Simulation summary

| Formula | System | Method | Remark | Segregation energy from a substitutional site in bulk Cu (negative if bound) [eV] |
|---|---|---|---|---|
| fcc Cu Σ19(331)[1-10] STGB containing a solute W atom | substituting on the most open Cu site, one solute atom per 1.11 nm² | DFT-r2SCAN | this method missed its lab check | -0.12 |
| Be at the Cu(111)/TiN(111) coincidence interface with N-terminated TiN | substituting on the most compressed Cu site, one solute atom per 0.66 nm², matched at 4:3 surface cells, rotated by 30°, TiN strained by -2.4% and -2.4% | DFT-r2SCAN | not checked against measurements; an idealized interface, with no sites tried inside the TiN | -0.61 |